Computed values

Formula; Space group; Functional; Lowest zone-center optical phonon frequency (negative if imaginary) [cm-1]
InB3P4; P-4m2; GFN1-xTB (tight binding); -83.01